Computed values

CuO [R3m]; DFT (r2SCAN); reflectivity R(λ = 589 nm): 39.89 %; RI at 589 nm: 1.069; extinction coefficient at 589 nm: 1.683; RI at 193 nm: 1.544; extinction coefficient at 193 nm: 0.456 [experimental value: CuO (tenorite, C2/c): refractive index = 2.63 (at 589 nm, single value given for biaxial crystal)]
Mg₇Se₆Te [R3m]; hybrid DFT (HSE06); calculated E_gap: 2.34 eV
C₆N₆Se₃ [P2₁], at 2 GPa; PBE0; calculated E_gap: 1.93 eV
WCl₃ [Pm3̄m]; DFT (PBEsol) (remark: doubtful: a missing or small moment may come from starting with too little spin, or none); N(E) within ~0.2 eV of E_F: 0.973 states/eV per atom; Fermi-surface average of v_F: 4.569 10⁵ m/s
Pb₄GeS₅ [I4], -2.4% biaxial strain in the (001) plane, other dimensions held; hybrid DFT (HSE06); calculated lowest direct band-gap energy E_dir: 0.903 eV; median energy of optical transitions: 3.379 eV
NbMnIrAl [F4̄3m]; RPA@PBEsol (remark: doubtful: it includes the strain energy of another functional's geometry); formation energy from the elements: -0.58 eV per atom
Ba₄PbSeI₂ [P2/m]; DFT (LDA); reflectivity R(λ = 589 nm): 24.73 %; RI at 589 nm: 2.443; extinction coefficient at 589 nm: 1.062; RI at 193 nm: 1.401; extinction coefficient at 193 nm: 1.452
SrCr2O5 [P21/m]; DFT (r2SCAN); Voigt–Reuss–Hill shear modulus: 48.30 GPa; E_VRH: 119.3 GPa; largest normal-mode wavenumber at the simulation cell's Brillouin-zone center: 891.9 1/cm; largest local magnetic moment (spin contribution): 1.606 Bohr magnetons; ν (Hill average): 0.235; isotropic aggregate V_P: 5.632 km s⁻¹
Nb₂V₂Si₄As₃P [I4mm]; DFT (PBEsol); lowest Γ-point phonon frequency excluding acoustic modes (imaginary reported as negative): 116.5 1/cm
Be₂Zn₃S₅ [R3m]; mTASK; electron effective mass m*: 0.41 m0
BaRhIrSn₂ [I4̄m2], -1.2% biaxial strain in the (100) plane; DFT (r2SCAN); c-axis lattice parameter: 11.88 Å; calculated density: 9.330 g/cm³; ⟨d_NN⟩: 2.795 Å; shortest Ir–neighbor distance in the first coordination shell: 2.603 Å; maximum first-shell Ir–neighbour separation r_max: 2.619 Å; perpendicular strain ε_⊥ along the (100) normal: 0.930 %
YTaN₂O [Ima2]; DFT (PBEsol); average volume per atom: 12.2 Å³/atom
Ru₂PtPdNi₄ [Pmm2], -2% biaxial strain in the (010) plane; DFT (r2SCAN); maximum first-shell Ni–neighbour separation r_max: 2.703 Å; perpendicular strain ε_⊥ along the (010) normal: 2.425 %
C₁₄H₄S₁₂ [P1̄], -1.2% biaxial strain in the (010) plane; r²SCAN+D3(BJ)-ATM; electron effective mass m*: 2.44 m0
Os₂PO₅ [I4₁/amd], -2% uniaxial strain along [001]; TASK; N(E) within ~0.4 eV of E_F: 0.100 states/eV per atom
Ag₂VGaO₄ [C2/m]; MACE-MPA-0 (machine-learned potential); largest normal-mode wavenumber at the simulation cell's Brillouin-zone center: 603.5 1/cm
InMnVF6 [P312]; DFT (r2SCAN); lattice constant a: 5.501 Å; c-axis lattice parameter: 5.660 Å; calculated density: 3.746 g/cm³; ⟨d_NN⟩: 2.059 Å
TaTiW2 [Pm-3m]; DFT (LDA) (remark: doubtful: it includes the strain energy of another functional's geometry); formation energy from the elements: -0.01 eV per atom
IrGa₂Al₆ [P6̄2m]; DFT (PBEsol); formation energy from the elements: -0.28 eV per atom
C₁₀H₈Br₂F₂N₂Ni [P1̄], at 0.5 GPa; DFT (LDA); calculated lowest direct band-gap energy E_dir: 1.317 eV
Bi₃InTe₆ [R3m]; r²SCAN+D3(BJ); lattice constant a: 4.358 Å; c-axis lattice parameter: 61.98 Å; calculated density: 7.365 g/cm³; ⟨d_NN⟩: 3.052 Å
I₃F [Cmc2₁]; DFT (LDA); average volume per atom: 31.8 Å³/atom
Co7Cu [Fm-3m]; DFT (r2SCAN); formation energy from the elements: 0.05 eV per atom
C₆H₈Cl₂N₂Pd [P2/c]; rMS-RPBEl; hole effective mass (harmonic mean over directions): 1.096 m0
CrRuIrGa [R3m]; DFT (PBEsol); average volume per atom: 13.3 Å³/atom
LaCrC₂ [Amm2], spins 120° spiral; DFT (PBEsol); net magnetization: 0.00 μ_B/atom
NaCrSe2 [P-3m1]; DSH; largest local magnetic moment (spin contribution): 3.185 Bohr magnetons [experimental value: NaCrSe2 (R-3m): ordered moment = 2.3 μB (for Cr, neutron diffraction)]
Hf₂VS₂Se₄ [P3̄m1], -1.6% uniaxial strain along [0001]; HSE06+D3(BJ); average volume per atom: 21.1 Å³/atom
LiSc₂OsO₆ [P2₁/c], +0.5% biaxial strain in the (001) plane; DFT (PBEsol); net magnetization: 0.30 μ_B/atom
Mg2ScO4 [I4/mmm]; RPA@r²SCAN; formation energy from the elements: -2.44 eV per atom
MgCu₂SiS₄ [I4̄2m]; DFT (r2SCAN); C13: 65.22 GPa; C33: 98.92 GPa; C44: 43.30 GPa; ν (Hill average): 0.326; isotropic aggregate V_P: 5.987 km s⁻¹; transverse acoustic velocity v_T in polycrystalline form: 3.040 km s⁻¹
La₄Ni₈AgPtSb₆ [I4̄2m]; DFT (r2SCAN); average volume per atom: 19.6 Å³/atom